Calculated properties

r2SCAN meta-GGA run on orthorhombic perovskite NdRhO3 finished: highest polar longitudinal optical phonon frequency = 628 cm⁻¹
r2SCAN+rVV10 and r2SCAN run on Na2AgSb (Cmcm) finished: ⟨ħω_LO⟩ = 19 meV
r2SCAN meta-GGA run on ZnWN2 (P63/mmc) finished: average second-order on-site IFC of Zn atoms = 103 N/m, average second-order on-site IFC of W atoms = 606 N/m, average second-order on-site IFC of N atoms = 260 N/m
r2SCAN meta-GGA run on Zr6PtSb2 (P-62m) finished: energy below which phonons contribute half of the electrical resistivity at 77 K = 13 meV